transition-state theory on rev-vdW-DF2//r²SCAN+rVV10 gives the ligand transfer O* + CF4 → O-CF3* + F*, which hands F to a top Si atom (originally bonded to 4 O) on amorphous SiO₂ containing 1.4 free OH per nm² (1.45 nm² slab cell) (remark: not checked against measurements; a lower path may exist; one patch of a glass that a learned potential made; the site is in a strained three-membered ring; the surface is metastable, as it has a lower form) a log10 of the pseudo-first-order rate constant in s⁻¹ per free site, from the gas at 1 Torr and 150 °C of -31.5, a log10 of the pseudo-first-order rate constant in s⁻¹ per free site, from the gas at 1 Torr and 250 °C of -25.1, a log10 of the pseudo-first-order rate constant in s⁻¹ per free site, from the gas at 1 Torr and 350 °C of -20.8, a log10 k_ads→TS (s⁻¹) at 150 °C, adsorbed state as reactant of -23.0, a log10 k_ads→TS (s⁻¹) at 250 °C, adsorbed state as reactant of -16.4 and a log10 k_ads→TS (s⁻¹) at 350 °C, adsorbed state as reactant of -11.9.

transition-state theory on rev-vdW-DF2//r²SCAN+rVV10 predicts that the etch step Cl2(g) → Cl (on a further Si) + Cl (on the site's own Si and its neighbour Si), with the surface's Si-Si and Si-Si parted (the first reaction of Cl2 near the Si-Si back bond of (*Si)(*SiH)2SiCl) on H-terminated Si(110) (one H per surface Si atom) (A_cell = 1.25 nm²) (remark: r2SCAN+rVV10 missed its lab check on barriers; a lower path may exist; another bond may react more easily) has a common logarithm of the rate in s⁻¹ per empty site for crossing the barrier from the gas at 1 Torr and 25 °C of -3.3, a common logarithm of the rate in s⁻¹ per empty site for crossing the barrier from the gas at 1 Torr and 250 °C of -0.7, a common logarithm of the rate in s⁻¹ per empty site for crossing the barrier from the gas at 1 Torr and 600 °C of 0.8, a log10 of the elementary-step rate constant in s⁻¹ from the adsorbed state at T = 25 °C of 3.1 and a log10 of the elementary-step rate constant in s⁻¹ from the adsorbed state at T = 250 °C of 7.0.

transition-state theory on RPBE//r²SCAN+rVV10 predicts that the etch step (*Ge)(*GeF)GeF2 + HCl(g) → (*Ge)GeClF2 + *GeHF (HCl breaking the Ge-Ge chain bond; once the site has reacted with 1 F2) on F-terminated Ge(110) (one F per surface Ge atom) (A_cell = 1.36 nm²) (remark: r2SCAN+rVV10 missed its lab check on barriers) has a common logarithm of the rate in s⁻¹ per empty site for crossing the barrier from the gas at 1 Torr and 25 °C of -18.9, a common logarithm of the rate in s⁻¹ per empty site for crossing the barrier from the gas at 1 Torr and 250 °C of -9.3 and a common logarithm of the rate in s⁻¹ per empty site for crossing the barrier from the gas at 1 Torr and 600 °C of -4.1.

transition-state theory on r²SCAN+rVV10 gives the etch step (*N)SiF3 + HF(g) → *NH + SiF4(g) (HF breaking the last Si-N back bond, with a neighbouring group of the surface as the proton's relay; once the site has reacted with 2 HF; the site also has a dative bond to *NH2) on β-Si₃N₄(101̄0) surface with 4.5 NH₂ groups and 4.5 NH groups per nm² (A_cell = 1.32 nm²) (remark: this method missed its lab check on barriers) a common logarithm of the rate in s⁻¹ per empty site for crossing the barrier from the gas at 1 Torr and 250 °C of -0.4, a common logarithm of the rate in s⁻¹ per empty site for crossing the barrier from the gas at 1 Torr and 600 °C of 2.0, a log10 of the elementary-step rate constant in s⁻¹ from the adsorbed state at T = 25 °C of -8.5, a log10 of the elementary-step rate constant in s⁻¹ from the adsorbed state at T = 250 °C of 1.9 and a log10 of the elementary-step rate constant in s⁻¹ from the adsorbed state at T = 600 °C of 7.4.

transition-state theory on HSE06-D3(BJ)//r²SCAN+rVV10 with a ωB97M-V cluster correction predicts that the etch step (*Ge)(*Si)(*SiH)GeH + HF(g) → (*Ge)(*SiH)GeHF + *SiH (HF breaking the Ge-Si back bond) on dimerized Si₀.₅Ge₀.₅(100)-(2×1) with all dimer atoms singly capped by hydrogen (bond cleavage at the Ge initially bound to H (1.54 Å), Si (2.40 Å), Si (2.46 Å) and Ge (2.44 Å), the broken bond being 2.40 Å long, 1.22 nm² cell) (remark: r2SCAN+rVV10 missed its lab check on barriers; one random arrangement of the alloy) has a common logarithm of the rate in s⁻¹ per empty site for crossing the barrier from the gas at 1 Torr and 25 °C of -27.3, a common logarithm of the rate in s⁻¹ per empty site for crossing the barrier from the gas at 1 Torr and 250 °C of -14.2, a common logarithm of the rate in s⁻¹ per empty site for crossing the barrier from the gas at 1 Torr and 600 °C of -7.1, a log10 of the elementary-step rate constant in s⁻¹ from the adsorbed state at T = 25 °C of -21.1 and a log10 of the elementary-step rate constant in s⁻¹ from the adsorbed state at T = 250 °C of -7.0.